Computed values

We ran HSE06-D3(BJ)//r²SCAN+rVV10 on bis(ethylcyclopentadienyl)ruthenium adsorbed on aminated monoclinic HfO2(001), with 3.8 bridging NH2 and 3.8 bridging OH per nm² (1.06 nm² cell) (remark: not checked against measurements; crowded by its periodic images; the slab has a lower form) and found that its adsorption energy for molecular (undissociated) adsorption, negative if favorable is -1.20 eV.
We ran transition-state theory on r²SCAN+rVV10 on the reaction NiCp2 → Ni(C5H5)* + C5H5* (NiCp2 = bis(cyclopentadienyl)nickel) at a full inhibitor layer of (dimethylamino)trimethylsilane (bound by SiMe3(NMe2) → SiC5H14N* + ½ H2; 1.9 per nm²) on bare Ru(0001) slab (surface cell area 1.57 nm², p = 10 Pa) (remark: not checked against measurements; from a constrained structure, not a true saddle; the inhibitors move aside, over an unknown barrier; the top may be a constrained point on the way into the layer; with estimated vibrations) and found that its log10 of the site-normalised net rate (s⁻¹) at 150 °C, parallel reactions not considered is -4.9, its log10 of the site-normalised net rate (s⁻¹) at 250 °C, parallel reactions not considered is -4.1 and its log10 of the site-normalised net rate (s⁻¹) at 350 °C, parallel reactions not considered is -3.6.